a mean-field microkinetic model on r2SCAN+rVV10//rev-vdW-DF2 (worse than guessing on published processes) run on thermal ALD of CoSi2 on Si-terminated CoSi2(111) from Co(EtCp)2, then Si2Cl6, then H2, doses: 10 Pa for 2 s then 100 Pa for 10 s then 100 Pa for 10 s, with 5 s purges (remark: this model missed its lab check; growth from the precursor alone may be false; the model has no sink for the precursor's carbon, so any that stays limits growth; no growth of CoSi2; that may be false, as this functional puts deposition too far uphill) finished: net growth per cycle (GPC) of Co at 100 °C = 0.00 atoms/nm², net growth per cycle (GPC) of Si at 100 °C = 0.00 atoms/nm²
a mean-field microkinetic model on r2SCAN+rVV10//rev-vdW-DF2 (worse than guessing on published processes) run on thermal ALD of Co on Co(0001) from Co(iPr-amd)2, then AlH3(N(CH3)3), doses: 10 Pa for 2 s then 100 Pa for 10 s, with 5 s purges, iPr-amd: N,N'-diisopropylacetamidinate (remark: this model missed its lab check; the precursor already loosens a ligand as it lands; the model has no sink for the precursor's carbon, so any that stays limits growth; the precursor may be bound too weakly, as this method favours another spin; saturation is unsure, as dense layers rebuild the surface; no growth of Co, with solid AlN favoured; that may be false, as this functional puts deposition too far uphill; the co-reactant alone keeps depositing its own metal) finished: net growth per cycle (GPC) of Co at 100 °C = 0.00 atoms/nm²
a mean-field microkinetic model on RPBE//rev-vdW-DF2 (worse than guessing on published processes) run on thermal ALD of CoAl on Al/Co-terminated CoAl(110) from CoCp2, then Al(N(CH3)2)3, then H2, doses: 10 Pa for 2 s then 100 Pa for 10 s then 100 Pa for 10 s, with 5 s purges (remark: this model missed its lab check; the model has no sink for the precursor's carbon, so any that stays limits growth; no growth of CoAl; that may be false, as this functional puts deposition too far uphill; not yet steady) finished: net growth per cycle (GPC) of Co at 400 °C = 0.025 atoms/nm²
a mean-field microkinetic model on RPBE//rev-vdW-DF2 (worse than guessing on published processes) run on thermal ALD of CoSi on Co/Si-terminated CoSi(100) from Co2(CO)8, then SiH3Cl, doses: 10 Pa for 2 s then 100 Pa for 10 s, with 5 s purges (remark: this model missed its lab check; growth from the precursor alone may be false; the model has no sink for the precursor's carbon, so any that stays limits growth; unlimited, CVD-like growth from an endless supply of gas, off the film's composition) finished: net growth per cycle (GPC) of Co at 100 °C = 42 atoms/nm², net growth per cycle (GPC) of Si at 100 °C = 83 atoms/nm², net growth per cycle (GPC) of Co at 200 °C = 30000 atoms/nm², net growth per cycle (GPC) of Si at 200 °C = 59000 atoms/nm²